cubic Sr$_{2}$AlRhO$_{6}$ [Fm$\bar{3}$m]; r²SCAN; magnetic moment: 0.00 μB per atom
orthorhombic AgScHfO$_{4}$ [Pnma]; r²SCAN; magnetic moment: 0.00 μB per atom